First-principles data

Compound & Space group & Case & Method & Remark & ΔEf [eV] \\
\hline
La3Sc2Ge3 & P63/mcm & neutral N interstitial, 32-atom cell, from the pure elements & DFT-HSE06 & doubtful: it includes the strain energy of another functional's geometry & -2.87 \\
AuPt6W & P4/mmm, no. 123 & neutral W on the Au site (W(Au)), vs. pure elements, 32 atoms/cell & DFT-r2SCAN & - & -0.17 \\
ordered InAs0.6Sb0.4 & C2/m, no. 12 & neutral As on the In site (As(In)) (site 1 of 3), vs. pure elements, 30 atoms/cell & r2SCAN+D4 & - & 0.61 \\
GeSi4Sn & P-3m1, no. 164 & neutral vacant Si site (Va(Si)) (site 3 of 4), vs. pure elements, 36 atoms/cell & vdW-DF3-opt1 & doubtful: it includes the strain energy of another functional's geometry & 2.80 \\
ordered Zr0.25Ti0.75Fe & P4/mmm, no. 123 & neutral vacant Fe site (Va(Fe)), vs. pure elements, 32 atoms/cell & DFT-HSE06 & doubtful: it includes the strain energy of another functional's geometry & 1.18 \\
NbPt6Sn & P4/mmm & neutral Sn vacancy, 32-atom cell, from the pure elements & r2SCAN+SOC & - & 0.53 \\
Co5NiPt6 & Immm, no. 71 & neutral vacant Pt site (Va(Pt)) (next to 7 Co, 1 Ni and 4 Pt), vs. pure elements, 36 atoms/cell & DFT-PBEsol & - & 2.23 \\
Al2LaPd4Y & P-6m2, no. 187 & neutral vacant Pd site (Va(Pd)) (10-fold site), vs. pure elements, 32 atoms/cell & DFT-PBEsol & - & 1.83 \\
Co2CrTi & P4/mmm, no. 123 & neutral Cr on the Ti site (Cr(Ti)), vs. pure elements, 32 atoms/cell & DFT-r2SCAN & doubtful & 1.77 \\
Zr4CuN2 & P21/m & neutral Zr vacancy (3-fold site), 28-atom cell, from the pure elements & DFT-HSE06 & doubtful: it includes the strain energy of another functional's geometry & 3.96 \\
Mo3Pd13 & Amm2, no. 38 & neutral Pd on the Mo site (Pd(Mo)) (next to 1 Mo and 11 Pd), Mo-rich case, periodic cell with 32 atoms & rVV10 & doubtful: it includes the strain energy of another functional's geometry & -0.02 \\
CuInAl4O8 & F-43m & neutral F interstitial, 28-atom cell, from the pure elements & DFT-r2SCAN & - & -0.83 \\
HfMoZnZr & F-43m, no. 216 & neutral vacant Hf site (Va(Hf)), vs. pure elements, 32 atoms/cell & DFT-r2SCAN & - & 3.55 \\
Ca6LaTe8 & I4/mmm, no. 139 & neutral La self-interstitial (La(i)), vs. pure elements, 30 atoms/cell & TM & doubtful: it includes the strain energy of another functional's geometry & -4.81 \\
Ti2Te3 & R-3 & neutral Ti vacancy (6-fold site), 30-atom cell, Te-rich & DFT-HSE06 & doubtful: it includes the strain energy of another functional's geometry & -0.61 \\
Cr3GaSe8Ti & R3m, no. 160 & neutral Ti on the Cr site (Ti(Cr)), vs. pure elements, 26 atoms/cell & MACE-MPA-0 (machine-learned potential) & - & -1.63 \\
Nb2Pd9Zn & P4/mmm, no. 123 & neutral vacant Nb site (Va(Nb)), vs. pure elements, 24 atoms/cell & DFT-HSE06 & doubtful: it includes the strain energy of another functional's geometry & 2.91 \\
Cd3S2Se & P63mc, no. 186 & neutral vacant Se site (Va(Se)), vs. pure elements, 36 atoms/cell & DFT-PBEsol & - & 2.54 \\
GaGeSb & P-3m1, no. 164 & neutral vacant Sb site (Va(Sb)), vs. pure elements, 24 atoms/cell & MS-B86bl & doubtful: it includes the strain energy of another functional's geometry & 2.11 \\
Fe3Pd2Pt & Pmmm, no. 47 & neutral Pt on the Fe site (Pt(Fe)) (next to 4 Fe and 8 Pd), vs. pure elements, 36 atoms/cell & DFT-r2SCAN & - & -0.24 \\
AlTa6W5 & C2/m, no. 12 & neutral vacant Ta site (Va(Ta)) (next to 1 Al, 6 Ta and 7 W), vs. pure elements, 24 atoms/cell & DFT-PBEsol & - & 4.70 \\
Rb2IrF6 & Fm-3m & neutral Rb vacancy, 36-atom cell, from the pure elements & DFT-r2SCAN & doubtful: the run may have ended in a false, metastable or unconverged electronic or spin state & 5.01 \\
AlTi2Zn & P4/mmm, no. 123 & neutral vacant Ti site (Va(Ti)), vs. pure elements, 32 atoms/cell & DFT-HSE06 & doubtful: it includes the strain energy of another functional's geometry & 1.88 \\
Ru3V2 & I4/mmm, no. 139 & neutral vacant vanadium site (Va(V)), V-rich case, periodic cell with 25 atoms & DFT-PBEsol & - & 2.01 \\
Ag6TeO8 & R-3 & neutral Ag vacancy, 30-atom cell, from the pure elements & SOGGA & doubtful: it includes the strain energy of another functional's geometry & 0.04 \\
Ta6Ru7 & R-3m & neutral Ta vacancy (16-fold site), 52-atom cell, Ta-rich & DFT-r2SCAN & - & 2.60 \\
RuSb3Zr5 & P63/mcm, no. 193 & neutral Ru on the Zr site (Ru(Zr)) (7-fold site), vs. pure elements, 36 atoms/cell & optB88-vdW & doubtful: it includes the strain energy of another functional's geometry & 1.33 \\
AlAs3Ga5P3 & P3m1, no. 156 & neutral H interstitial (H(i)), vs. pure elements, 36 atoms/cell & DFT-r2SCAN & - & 2.20 \\
Ba3HfO9Ti2 & P-3m1, no. 164 & neutral vacant Ba site (Va(Ba)) (site 2 of 2), vs. pure elements, 30 atoms/cell & DFT-PBEsol & - & 9.05 \\
PdV2 & Fd-3m, no. 227 & neutral N interstitial (N(i)), Pd-rich case, periodic cell with 24 atoms & DFT-r2SCAN & - & 0.11 \\
HfN6NbZr4 & P3m1, no. 156 & neutral vacant Zr site (Va(Zr)) (site 3 of 4), vs. pure elements, 36 atoms/cell & rMS-RPBEl & doubtful: it includes the strain energy of another functional's geometry & 2.13 \\
Al3In3N5P & Cm, no. 8 & neutral vacant N site (Va(N)) (site 1 of 5), vs. pure elements, 36 atoms/cell & DFT-PBEsol & - & 2.55 \\